r2SCAN run on Cd7MgTe8 [I-42m], In substituting for Cd (site 3 of 3), 1 of 14 replaced finished: ΔE_sub = 1.0 eV
MS-PBEl run on Ni4UZn [F-43m], In substituting for Zn, 1 of 4 replaced (remark: doubtful: it includes the strain energy of another functional's geometry) finished: ΔE_sub = 0.3 eV
r2SCAN run on InNbO4 (indium niobate) [P2/c], Tl substituting for In, 1 of 4 replaced finished: ΔE_sub = 2.9 eV
N12 run on LuAlNb2O8 [P1], Hf substituting for Nb (6-fold site), 1 in 6 (remark: doubtful: it includes the strain energy of another functional's geometry) finished: ΔE_sub = 0.3 eV
PBEsol run on Au7Pd [Fm-3m], Pt substituting for Pd, 1 of 4 replaced finished: ΔE_sub = 0.4 eV
PET-MAD-S 1.6 (machine-learned potential) run on MoNb2Zn [P4/mmm], Ti substituting for Nb, 1 of 16 replaced finished: ΔE_sub = -0.4 eV
PBEsol run on GaIn2P2Sb [I-4m2], Zn substituting for In, 1 of 10 replaced finished: ΔE_sub = 0.0 eV
PBEsol run on CoGeO6Tl2 [R3], Si substituting for Tl (site 2 of 2), 1 of 8 replaced finished: ΔE_sub = -4.2 eV
PET-OMat-S (machine-learned potential) run on GeSb2Se2Te2 [Cm], As substituting for Te (next to 3 Sb), 1 of 12 replaced (remark: doubtful: it includes the strain energy of another functional's geometry) finished: ΔE_sub = 0.2 eV
LDA run on TaSi2 (tantalum disilicide) [P3212], Bi substituting for Si, 1 of 18 replaced (remark: doubtful: it includes the strain energy of another functional's geometry) finished: ΔE_sub = 3.3 eV
PBEsol run on Ba3NaNb2O9 [P-3m1], F substituting for O (next to 2 Nb), 1 of 18 replaced finished: ΔE_sub = -3.2 eV
HSE06 run on CaCuF5 [C2/c], Y substituting for Ca, 1 of 4 replaced (remark: not the ground state) finished: ΔE_sub = -4.4 eV